PBEsol+DMFT gives Hf12NiPd11Ga12 (space group #143) a highest long-lived on-site d-electron moment in the paramagnetic (PM) phase of 0.056 μ_B and a largest instantaneous d-shell magnetic moment of 1.055 μ_B.
mBEEF predicts that Zr2TiSiO8 (space group #6) (remark: doubtful: the cell and its end members may not have kept one structure) has an energy relative to the composition-weighted average of ZrTiO4 and ZrSiO4 in their Pmn21 forms of -0.184 meV/atom.